DFT results

We ran r2SCAN on CaLaSi2 (calcium lanthanum silicide) in No. 26 and found that its saturation magnetization is 0.057 T and its spin polarisation P(E_F) is -33 %.

We ran r2SCAN on Sc2ZrInB (scandium zirconium indium boride) in No. 123 and found that its mean Bader effective charge Q_B of Sc is 1.51 e, its mean Bader effective charge Q_B of Zr is 1.35 e, its mean Bader effective charge Q_B of In is -1.96 e and its mean Bader effective charge Q_B of B is -2.41 e.

We ran r2SCAN+rVV10 on Rb2PaBr4Cl2 in No. 12 and found that its Br quadrupolar coupling magnitude is 47.5 MHz, its Br NQR frequency ν_NQR (highest line) is 25.3 MHz, its principal component of the electric field gradient at the chlorine site is 2.78 ×10²¹ V/m², its EFG asymmetry (Cl) is 0.96, its Cl quadrupolar coupling magnitude is 5.49 MHz and its Cl NQR frequency ν_NQR (highest line) is 3.14 MHz.

When RbAuF6 (rubidium gold fluoride) in No. 148 is calculated with r2SCAN, the bandgap pressure coefficient α_P is -19.2 meV/GPa, the calculated hydrostatic deformation potential of the gap (dE_g/dlnV) is 0.35 eV, the calculated change in the smallest direct energy gap per unit volumetric strain is 0.35 eV and the bulk modulus −V(∂P/∂V) is 18.3 GPa.